DFT results

ωB97M-V with measured sublimation enthalpies and rev-vdW-DF2's formation energy of the solid gives the reaction 2 Rh(CH2CHCH2)3(g) + 9 AlH3(N(CH3)3)(g) → Rh2Al9(s) + 9 N(CH3)3(g) + 9 C2H4(g) + 21/2 H2(g) (remark: this method missed its lab check) a ΔH(298 K) of reaction of -5.15 eV.
ωB97M-V with measured sublimation enthalpies and rev-vdW-DF2's formation energy of the solid gives the reaction [Al(N(CH3)2)3]2(g) + Cu(P(CH3)3)Cp(g) → CuAl(s) + AlCp(g) + P(CH3)3(g) + 6 CH3NCH2(g) + 3 H2(g) (remark: this method missed its lab check) a ΔH(298 K) of reaction of 10.51 eV.
ωB97M(2) with measured sublimation enthalpies and rev-vdW-DF2's formation energy of the solid predicts that the reaction 5 TaF5(g) + 37/8 Si2Cl6(g) + 111/8 H2(g) → Ta5Si3(s) + 25/4 SiF4(g) + 111/4 HCl(g) (remark: the same calculation in ωB97M-V missed its lab check) has a ΔH(298 K) of reaction of 8.64 eV.
CCSD(T) with measured sublimation enthalpies and rev-vdW-DF2's formation energy of the solid predicts that the reaction 3 Rh(acac)(CO)2(g) + 4 SiH4(g) → Rh3Si4(s) + 3 CH3CCH(g) + 3 CH2CO(g) + 6 CO(g) + 13/2 H2(g) + 3 H2O(g) (acac: acetylacetonate) has a ΔH(298 K) of reaction of 3.83 eV.
ωB97M-V with measured sublimation enthalpies and rev-vdW-DF2's formation energy of the solid predicts that the gas-to-solid reaction forming one MoSi2(s) from MoF5(g) and 13/8 Si2H6(g), with 5/4 SiF4(g) and 39/8 H2(g) as by-products (remark: this method missed its lab check) has a ΔH(298 K) of reaction of -9.37 eV.
ωB97M-V with measured sublimation enthalpies and rev-vdW-DF2's formation energy of the solid gives the reaction IrF6(gas) + 5/2 SiH3Cl(gas) ⟶ IrSi(solid) + 3/2 SiF4(gas) + 5/2 H2(gas) + 5/2 HCl(gas) (remark: this method missed its lab check) a ΔH(298 K) of reaction of -15.12 eV.
ωB97M(2) with measured sublimation enthalpies and rev-vdW-DF2's formation energy of the solid predicts that the reaction Co(Me-amd)2(g) + SiHCl3(g) → CoSi(s) + 2 CH3NCNCH3(g) + C2H4(g) + 3 HCl(g) (Me-amd: N,N'-dimethylacetamidinate) (remark: the same calculation in ωB97M-V missed its lab check) has a ΔH(298 K) of reaction of 3.64 eV.
ωB97M-V with measured sublimation enthalpies gives the reaction 5/2 AlH3(N(CH3)3)(g) + 1/2 [RuF5]2(g) → Ru(s) + 5/2 AlHF2(g) + 5/2 N(CH3)3(g) + 5/2 H2(g) (remark: this method missed its lab check) a ΔH(298 K) of reaction of -10.22 eV.
ωB97M(2) with measured sublimation enthalpies and rev-vdW-DF2's formation energy of the solid predicts that the reaction TaCp(CO)4(g) + 4 SiH3Cl(g) → TaSi2(s) + 2 SiH2Cl2(g) + 5/2 C2H4(g) + 4 CO(g) + 3/2 H2(g) (remark: the same calculation in ωB97M-V missed its lab check) has a ΔH(298 K) of reaction of 1.02 eV.
ωB97M(2) with measured sublimation enthalpies and rev-vdW-DF2's formation energy of the solid predicts that the reaction TiCpCl3(g) + 5/2 [AlI3]2(g) + 15/2 H2(g) → Al3Ti(s) + AlCp(g) + AlCl3(g) + 15 HI(g) (remark: the same calculation in ωB97M-V missed its lab check) has a ΔH(298 K) of reaction of 17.40 eV.
CCSD(T) with measured sublimation enthalpies gives the reaction Rh(Me-amd)(CO)2(g) + 5/2 O3(g) → Rh(s) + CH3NC(CH3)NCH2(g) + 2 CO2(g) + 5/2 O2(g) + 1/2 H2O(g) (Me-amd: N,N'-dimethylacetamidinate) a ΔH(298 K) of reaction of -9.23 eV.
ωB97M-V with measured sublimation enthalpies and rev-vdW-DF2's formation energy of the solid gives the reaction NiCp(NO)(g) + 1/2 Si2Cl6(g) + 9/2 H2(g) → NiSi(s) + CpH(g) + 3 HCl(g) + NH3(g) + H2O(g) (remark: this method missed its lab check) a ΔH(298 K) of reaction of -3.42 eV.
CCSD(T) with measured sublimation enthalpies and rev-vdW-DF2's formation energy of the solid gives the reaction Ti(N(CH3)2)2Cl2(g) + 3 SiH4(g) → TiSi2(s) + 2 CH3NCH2(g) + SiCl2(g) + 7 H2(g) a ΔH(298 K) of reaction of 3.34 eV.
ωB97M-V with measured sublimation enthalpies and rev-vdW-DF2's formation energy of the solid gives the reaction Ni(iPr-dad)2(g) + 2 SiH2I2(g) → NiSi2(s) + 2 CH3C(CH2)NH2(g) + 2 CH2CNH(g) + 3 C2H4(g) + 4 HI(g) (iPr-dad: 1,4-diisopropyl-1,4-diazabutadiene) (remark: this method missed its lab check) a ΔH(298 K) of reaction of 6.42 eV.
ωB97M-V with measured sublimation enthalpies and rev-vdW-DF2's formation energy of the solid gives the reaction Co(iPr-amd)2(g) + AlH(CH3)2(g) → CoAl(s) + 2 CH3CN(g) + 5 C2H4(g) + 2 HCN(g) + 5/2 H2(g) + 2 CH4(g) (iPr-amd: N,N'-diisopropylacetamidinate) (remark: this method missed its lab check) a ΔH(298 K) of reaction of 5.96 eV.
ωB97M(2) with measured sublimation enthalpies gives the reaction Ir(EtCp)(cod)(g) + 39/2 H2(g) → Ir(s) + 15 CH4(g) (cod: 1,5-cyclooctadiene) (remark: the same calculation in ωB97M-V missed its lab check) a ΔH(298 K) of reaction of -13.01 eV.
ωB97M-V with measured sublimation enthalpies and rev-vdW-DF2's formation energy of the solid predicts that the reaction Ti(N(CH3)2)2Cl2(g) + 5/4 Al(CH3)3(g) → TiAl(s) + 1/4 Al(CH3)Cl2(g) + 2 CH3NCH2(g) + 3/2 CH3Cl(g) + 2 CH4(g) (remark: this method missed its lab check) has a ΔH(298 K) of reaction of 3.01 eV.
ωB97M-V with measured sublimation enthalpies and rev-vdW-DF2's formation energy of the solid predicts that the reaction Co(Me-amd)2(g) + Si2H6(g) → CoSi2(s) + 2 CH3NC(CH3)NCH2(g) + 4 H2(g) (Me-amd: N,N'-dimethylacetamidinate) (remark: this method missed its lab check) has a ΔH(298 K) of reaction of -0.40 eV.
CCSD(T) with measured sublimation enthalpies and rev-vdW-DF2's formation energy of the solid gives the gas-to-solid reaction forming one NbSi2(s) from NbCl5(g) and 13/4 SiH4(g), with 5/4 SiCl4(g) and 13/2 H2(g) as by-products a ΔH(298 K) of reaction of -3.70 eV.
ωB97M(2) with measured sublimation enthalpies gives the reaction MoOCl4(g) + 4/3 Al(CH3)3(g) → Mo(s) + 4/3 AlCl3(g) + CO(g) + 3/2 H2(g) + 3 CH3(g) (remark: the same calculation in ωB97M-V missed its lab check) a ΔH(298 K) of reaction of 2.33 eV.
ωB97M-V with measured sublimation enthalpies and rev-vdW-DF2's formation energy of the solid gives the reaction [CoCl2]2(g) + 2 SiH2Cl2(g) → Co2Si(s) + SiCl4(g) + 4 HCl(g) (remark: this method missed its lab check) a ΔH(298 K) of reaction of -2.05 eV.
CCSD(T) with measured sublimation enthalpies and rev-vdW-DF2's formation energy of the solid gives the reaction 2 [Al(CH3)2Cl]2(g) + NiCl2(g) → NiAl(s) + 3 Al(CH3)Cl2(g) + 5 CH3(g) a ΔH(298 K) of reaction of 6.50 eV.
ωB97M-V with measured sublimation enthalpies and rev-vdW-DF2's formation energy of the solid gives the reaction 8 Al(CH3CH(CH2)CH3)3(g) + RuCl2(CO)3(g) → RuAl6(s) + 2 AlCl(g) + 12 CH3CH(CH3)CH3(g) + 12 CH3C(CH2)CH3(g) + 3 CO(g) (remark: this method missed its lab check) a ΔH(298 K) of reaction of 0.47 eV.
ωB97M(2) with measured sublimation enthalpies and rev-vdW-DF2's formation energy of the solid gives the reaction Pt(CH3)2(cod)(g) + 2 SiH3Cl(g) → PtSi(s) + SiCl2(g) + 4 C2H2(g) + 5 H2(g) + 2 CH3(g) (cod: 1,5-cyclooctadiene) (remark: the same calculation in ωB97M-V missed its lab check) a ΔH(298 K) of reaction of 11.61 eV.